Simulation summary

N at 7.9 atoms per nm² sandwiched by CsCl-type IrAl(110) on either side, stacking from bottom to top, close-packed rows parallel
functional: r2SCAN
remark: this method missed its lab check; an idealized interface; the parted faces rebuild; a lower structure may exist
work of separation for the easiest cleavage plane: 2.63 J/m²

wurtzite aluminum nitride (P63mc), Ir_Al, charge +2, atom: N with 1 Ir at 1.93 Å and 3 Al at 1.95 Å, 1.9 Å from the defect
functional: r2SCAN ΔSCF
remark: such values missed their lab check
binding-energy shift of the N 1s photoemission peak from its position in the defect-free material: 2.13 eV
initial-state contribution to the N 1s core-level shift relative to the perfect crystal: 2.82 eV
final-state relaxation contribution to the N 1s BE shift from the perfect-lattice value: -0.69 eV

GaAs (F-43m) with a substitutional tellurium concentration of 1.4×10²¹ cm⁻³ (6.25% of the arsenic sublattice), neutral dopants arranged periodically, fixed undoped r2SCAN cell, without spin-orbit interaction
functional: LAK on r2SCAN geometries
remark: not checked against measurements
ΔE_VBM (doped minus undoped, host cores aligned): -0.091 eV
retained spectral weight at the valence band maximum (VBM): 99 %
atom-projected weight of Te at the valence band edge E_V: 5.7 %
E_C(doped) − E_C(undoped) with the host cores aligned: -0.044 eV
retained spectral weight at the conduction band minimum (CBM): 95 %
Te character of the CBM: 1.6 %

one Ta adatom on free-standing 1L 1H-MoS2 with one substitutional Re (Re_Mo)
functional: r2SCAN+rVV10
remark: not checked against measurements
cross-layer diffusion barrier starting at the landing site: 2.86 eV

CH3C(N)NCHO* + O* → CH3C(N)NCO* + OH* step on the (111) surface of Cu
functional: r2SCAN+rVV10//rev-vdW-DF2
remark: not checked against measurements
ΔE of reaction with adsorbates at infinite separation: 0.10 eV

thin melt-and-quench Si3N4 overlayer on the (110) surface of CsCl-type RuAl, 49 atoms/nm² layer, averaged over 2 samples, 101 Å² surface cell
functional: r2SCAN
remark: a learned potential made the layer
mean interatomic distance of bonded Al–N pairs linking added atoms and substrate: 1.94 Å
mean interatomic distance of bonded Al–Si pairs linking added atoms and substrate: 2.71 Å
mean interatomic distance of bonded Ru–N pairs linking added atoms and substrate: 2.22 Å
mean interatomic distance of bonded Ru–Si pairs linking added atoms and substrate: 2.51 Å

Co (cobalt) (P63/mmc), (0001) cleavage through a layer of substitutional Si on Co sites, 4.78 Si atoms/nm² (1 per 4 primitive surface cells), charge-neutral supercell, cleaved between atomic layers 1.98 Å apart
functional: PBEsol
decohesion stress at 0.25 Å opening without atomic relaxation: 27.8 GPa
decohesion stress at 0.45 Å opening without atomic relaxation: 34.5 GPa
decohesion stress at 0.51 Å opening without atomic relaxation: 34.5 GPa
decohesion stress at 0.65 Å opening without atomic relaxation: 33.5 GPa
decohesion stress at 0.9 Å opening without atomic relaxation: 28.2 GPa
decohesion stress at 1.4 Å opening without atomic relaxation: 16.2 GPa

H2O adsorbate on W(110)
functional: rev-vdW-DF2
remark: this method missed its lab check on binding energies
ΔG_ads (harmonic approximation, 200 °C, 10 Pa): 0.37 eV
ΔG_ads (harmonic approximation, 300 °C, 10 Pa): 0.58 eV
ΔG_ads (harmonic approximation, 400 °C, 10 Pa): 0.79 eV

alpha-gallium(III) nitride, (F_i + O_N) complex, charge 0, atom: F with 5 Ga at 1.89 to 2.42 Å, 1 O at 2.22 Å and 4 N at 2.38 to 2.45 Å, part of the defect
functional: HSE06 ΔSCF on r2SCAN geometries
remark: such values missed their lab check, which had only other elements
F 1s XPS chemical shift vs. F on the N site (q = +2): -2.96 eV

diamond-cubic germanium (Fd-3m), N_Ge, at the measured lattice, charge 0, spin 1/2, about C3v symmetry, nucleus: Ge with 4 Ge at 2.45 to 2.48 Å, 4.21 Å from the atom with the most spin, mean of 6 alike
functional: DD-PBE0 on HSE06 geometries
remark: probably depends on the cell's size; sensitive to the k-mesh
local spin population from Voronoi analysis: 0.014 electrons

amorphous Al2O3 on the (11-20) surface of ZnO, Al atom (bonded to 5 O at 1.85 to 1.92 Å; 0.8 Å into the amorphous Al2O3 from the interface) in a stack
functional: r2SCAN ΔSCF on HSE06 geometries
remark: atoms' shifts narrowly missed their lab check; one small model of the interface; the frozen core made Al's shifts 12% off in test molecules
aluminum 2p binding energy minus its average over the interior of the amorphous Al2O3 layer: 0.13 eV

Ce-doped t-Hf0.5Zr0.5O2 (P42/nmc, 6.25% Ce on cation sites), stress-free, Hf15Zr15Ce2O64 SQS supercell, one configuration
functional: r2SCAN+rVV10
effective coordination number (ECN) of Ce: 7.6
mean bond length around Ce: 2.292 Å
effective coordination number (ECN) of Hf: 6.6
mean bond length around Hf: 2.141 Å
effective coordination number (ECN) of Zr: 6.8
mean bond length around Zr: 2.159 Å

aqueous Ge–O hydrolysis (cluster: Ge(OH)3-OGe(OH)3, model for: GeO2, reagent: H2O, assisting species: NH3), with 3 extra explicit water molecules and 1 M etchant, via an associative route
functional: PBE0-D3(BJ)/SMD//B3LYP-D4
remark: this method missed its lab check; the change with temperature is unreliable
log10(k_Eyring/s⁻¹) per bond at 80 °C with 1 mol/L etchant: 6.5

Al0.75Sc0.25N in the flat-layer P6_3/mmc-type hexagonal structure (planarity imposed), 8.33% of cation sites occupied by B, epitaxial constraint: wurtzite-phase (0001), biaxial strain 0%, single quasirandom configuration, Al32Sc12B4N48
functional: r2SCAN+rVV10
effective coordination number (ECN) of N: 3.1
mean bond length around N: 1.817 Å

fluorinated α-Al2O3(0001), with 15.3 bridging F per nm², after replacing 2.9 O per nm² by 2 F each, reaction O(surface) + F2(g) → 2 F(surface) + 1/2 O2(g), simulation cell with a 1.37 nm² cross-section parallel to the surface
functional: rev-vdW-DF2//r2SCAN+rVV10
remark: not checked against measurements; a rebuilt layer, which a real surface needn't reach
avg. reaction energy, zero to current coverage: -3.48 eV

wurtzite beryllia (P63mc), Mg_Be, isotropic average, with 1e20 neutral defects per cm³
functional: PBEsol (partly with r2SCAN force constants) + T-matrix and Boltzmann transport
remark: the same calculation in r2SCAN missed its lab check
300 K lattice thermal conductivity with phonon MFPs boundary-limited to 20 nm: 46.3 W/(m·K)
300 K lattice thermal conductivity with phonon MFPs boundary-limited to 100 nm: 103 W/(m·K)
300 K lattice thermal conductivity with phonon MFPs boundary-limited to 1000 nm: 165 W/(m·K)